DFT results

formula	case	method	remark	result
gas-phase protolysis WOCl4 + (CH3)3CNH2 → WO((CH3)3CNH)Cl3 + HCl	-	ωB97M-V//ωB97X-D3(BJ)	this method missed its lab check on activation energies	enthalpy of the singlet transition state relative to the separated reactants at 298 K 22.4 kJ/mol
gas-phase reaction BiH3 + H2O → BiH2(OH) + H2	-	CCSD(T)//PBE0-D3(BJ)	not checked against measurements; the barrier from the reactants' complex may be much higher	single-step enthalpy of the transition state relative to separated reactants at 298 K 165.6 kJ/mol
the gas-phase reaction SiH3(iPr) → SiH2 + C3H8	-	ωB97M-V//PBE0-D3(BJ)	this method missed its lab check	single-step enthalpy barrier at 298 K 284.3 kJ/mol; ΔG‡ (298 K, 1 bar), one step 283 kJ/mol; ΔG‡ (500 K, 1 bar), one step 282 kJ/mol; ΔG‡ (700 K, 1 bar), one step 282 kJ/mol
gas-phase reaction CrO2Cl2 + HF → CrO2FCl + HCl	-	ωB97M(2)//PBE0-D3(BJ)	not checked against measurements; the barrier from the reactants' complex may be much higher	single-step enthalpy of the transition state relative to separated reactants at 298 K 60.2 kJ/mol
the gas-phase reaction Ir(MeCp)(CO)2 + H2 → IrH(CO)2 + MeCpH	-	ωB97M(2)//PBE0-D3(BJ)	not checked against measurements; the saddle lies below the separated products; oxidative addition wasn't searched	single-step enthalpy of the transition state relative to separated reactants at 298 K 168.1 kJ/mol
gas-phase reaction (CH3)2NNH2 → CH3NCH2 + NH3	-	r²SCAN-D4//PBE0-D3(BJ)	the same calculation in ωB97M-V missed its lab check on main-group barriers	single-step activation enthalpy at 298 K 284.2 kJ/mol
gas-phase reaction Nb(OMe)5 + NH3 → Nb(NH2)(OMe)4 + MeOH	-	r²SCAN-D4//PBE0-D3(BJ)	not checked against measurements; the saddle lies below the separated products; the barrier from the reactants' complex may be much higher	single-step enthalpy of the transition state relative to separated reactants at 298 K 5.1 kJ/mol
gas-phase silylation reaction Rh(CH2CHCH2)3 + SiHCl3 → Rh(CH2CHCH2)2(SiCl3) + CH3CHCH2	-	ωB97M-V//ωB97X-D3(BJ)	not checked against measurements	enthalpy of the singlet transition state relative to the separated reactants at 298 K 25.4 kJ/mol
gas-phase reaction Al(N(CH3)2)2(dmap) → AlH(N(CH3)2)(dmap) + CH3NCH2	dmap: 1-dimethylamino-2-propoxide	r²SCAN+rVV10//PBE0-D3(BJ)	the same calculation in ωB97M-V missed its lab check on main-group barriers	single-step activation enthalpy at 298 K 197.7 kJ/mol
the gas-phase reaction MoCl5 + Si(NH2)4 → Mo(NH2)Cl4 + SiCl(NH2)3	second reactant: a molecular model of an amino group; surface modeled: silicon nitride	PW6B95-D3(BJ)//ωB97X-D3(BJ)	not checked against measurements; a lower saddle may exist	298 K activation enthalpy for the doublet channel measured from the separated-reactant asymptote -7.4 kJ/mol
gas-phase reaction AsI3 + H2O → AsI2(OH) + HI	-	CCSD(T)//PBE0-D3(BJ)	not checked against measurements; the barrier from the reactants' complex may be much higher	single-step enthalpy of the transition state relative to separated reactants at 298 K 81.3 kJ/mol
the gas-phase reaction GaH2(tBu) → GaH + isobutane	-	PBE0-D3(BJ)//ωB97M-V	not checked against measurements	single-step enthalpy barrier at 298 K 211.9 kJ/mol
homogeneous gas reaction in which B(CH3)3 and Si2H6 swap ligands to yield BH(CH3)2 and CH3SiH2SiH3	-	r²SCAN-D4//ωB97X-D3(BJ)	not checked against measurements	enthalpy of the singlet transition state relative to the separated reactants at 298 K 102.2 kJ/mol
gas-phase reaction TeH(NHMe) → Te + MeNH2	-	r²SCAN-D4//PBE0-D3(BJ)	not checked against measurements; the products need a change of spin	single-step enthalpy barrier at 298 K 133.6 kJ/mol
gas-phase reaction Li(OEt) → LiH + MeCHO	-	CCSD(T)//PBE0-D3(BJ)	not checked against measurements; the saddle lies below the separated products	single-step enthalpy barrier at 298 K 139.5 kJ/mol
gas-phase reaction Si(NiPr2)(OMe)3 → SiH(OMe)3 + iPrN=CMe2	-	ωB97M(2)//PBE0-D3(BJ)	not checked against measurements	single-step enthalpy barrier at 298 K 287.5 kJ/mol
the gas-phase reaction SiH3(NSi2H6) → SiH2 + disilazane	NSi2H6: disilylamido	PBE0-D3(BJ)	not checked against measurements; the saddle lies below the separated products	single-step enthalpy barrier at 298 K 281.0 kJ/mol; entropy change from reactants to transition state at 298 K and 1 bar, one step 2 J/(mol K)
the gas-phase reaction Ti(NHtBu)4 → Ti(NH2)(NHtBu)3 + Me2C=CH2	-	ωB97M-V//PBE0-D3(BJ)	not checked against measurements	single-step enthalpy barrier at 298 K 273.5 kJ/mol; ΔG‡ (298 K, 1 bar), one step 274 kJ/mol; ΔG‡ (500 K, 1 bar), one step 275 kJ/mol; ΔG‡ (700 K, 1 bar), one step 275 kJ/mol
the gas-phase reaction GeH3(NEtMe) → GeH4 + MeN=CHMe	-	ωB97M-V//PBE0-D3(BJ)	not checked against measurements	single-step enthalpy barrier at 298 K 307.1 kJ/mol; ΔG‡ (298 K, 1 bar), one step 307 kJ/mol; ΔG‡ (500 K, 1 bar), one step 306 kJ/mol; ΔG‡ (700 K, 1 bar), one step 304 kJ/mol
gas-phase reaction Sb(NEtMe)3 + NH3 → Sb(NH2)(NEtMe)2 + HNEtMe	-	ωB97M-V//PBE0-D3(BJ)	not checked against measurements; the barrier from the reactants' complex may be much higher	single-step enthalpy of the transition state relative to separated reactants at 298 K 78.6 kJ/mol; Gibbs free energy of activation at 298 K and 1 bar (one step, relative to separated reactants) 128 kJ/mol; Gibbs free energy of activation at 500 K and 1 bar (one step, relative to separated reactants) 160 kJ/mol; Gibbs free energy of activation at 700 K and 1 bar (one step, relative to separated reactants) 192 kJ/mol
gas-phase reaction BH2N(C(CH3)(NCH(CH3)2))(CH(CH3)2) → CH3CH(CH3)NC(CH3)NC(CH3)CH3 + BH3	-	r²SCAN-D4//PBE0-D3(BJ)	the same calculation in ωB97M-V missed its lab check on main-group barriers; the saddle lies below the separated products	single-step activation enthalpy at 298 K 103.1 kJ/mol
gas-phase reaction Hf(CH3)2Cp2 + cyclo[CH2SiH2CH2SiH2] → Hf(CH2SiH2CH2SiH2(cyclo[CHCHCHCHCH]))(CH3)2Cp	second reactant: a molecular model of a carbosilane ring of two Si; surface modeled: a low-k organosilicate	PBE0-D3(BJ)//ωB97X-D3(BJ)	not checked against measurements; another of the model's groups binds in the highest saddle, which may lie too low; part of the path wasn't followed, so the barrier may be higher	enthalpy of the singlet transition state relative to the separated reactants at 298 K 191.4 kJ/mol
the gas-phase reaction Zn(iPr)2 + H2O → Zn(iPr)(OH) + C3H8	-	PBE0-D3(BJ)	not checked against measurements; the barrier from the reactants' complex may be much higher	single-step enthalpy of the transition state relative to separated reactants at 298 K 67.4 kJ/mol; entropy change from separated reactants to the transition state of one step (298 K, 1 bar) -148 J/(mol K)
gas-phase reaction Zr(NHiPr)(NMe2)3 → Zr(NH2)(NMe2)3 + propene	-	PBE0-D3(BJ)	not checked against measurements	single-step enthalpy barrier at 298 K 271.5 kJ/mol; entropy change from reactants to transition state at 298 K and 1 bar, one step -8 J/(mol K)
the gas-phase reaction Sn(iBu)Cl3 → SnHCl3 + Me2C=CH2	-	ωB97M-V//PBE0-D3(BJ)	not checked against measurements	single-step enthalpy barrier at 298 K 261.0 kJ/mol; ΔG‡ (298 K, 1 bar), one step 266 kJ/mol; ΔG‡ (500 K, 1 bar), one step 268 kJ/mol; ΔG‡ (700 K, 1 bar), one step 269 kJ/mol
gas-phase reaction TiBr4 + H2S → TiBr3(SH) + HBr	-	r²SCAN-D4//PBE0-D3(BJ)	not checked against measurements; the barrier from the reactants' complex may be much higher	single-step enthalpy of the transition state relative to separated reactants at 298 K 73.7 kJ/mol
gas-phase reaction MoOCl4 + C6H5OH → MoO(OC6H5)Cl3 + HCl	second reactant: a molecular model of a phenolic hydroxyl; surface modeled: an oxidised carbon mask, or a resist	PBE0-D3(BJ)//ωB97X-D3(BJ)	not checked against measurements	enthalpy of the singlet transition state relative to the separated reactants at 298 K 6.5 kJ/mol
gas-phase reaction InH2(OEt) → InH + EtOH	-	ωB97M-V//PBE0-D3(BJ) in PySCF	not checked against measurements	single-step enthalpy barrier at 298 K 186.1 kJ/mol
homogeneous gas reaction TaF5 + SiCl3 → TaF4 + SiCl3F (abstraction route)	-	r²SCAN-D4//ωB97X-D3(BJ)	the same calculation in ωB97M-V missed its lab check on activation energies; a lower saddle may exist; strong spin-orbit coupling is left out	298 K activation enthalpy for the doublet channel measured from the separated-reactant asymptote 7.4 kJ/mol
gas-phase reaction TiCp2Cl2 + H2 → TiCp2HCl + HCl	-	r²SCAN-D4//PBE0-D3(BJ)	not checked against measurements	single-step enthalpy of the transition state relative to separated reactants at 298 K 123.6 kJ/mol
gas-phase reaction ZrCl3(NHtBu) → ZrCl3(NH2) + Me2C=CH2	-	PBE0-D3(BJ)	not checked against measurements	single-step enthalpy barrier at 298 K 253.3 kJ/mol; entropy change from reactants to transition state at 298 K and 1 bar, one step 20 J/(mol K)
gas-phase abstraction Ru(C2H5)Cp(CO)2 + CH3 → Ru(CH3CH)Cp(CO)2 + CH4	-	r²SCAN-D4//ωB97X-D3(BJ)	the same calculation in ωB97M-V missed its lab check on activation energies	298 K activation enthalpy for the doublet channel measured from the separated-reactant asymptote 21.1 kJ/mol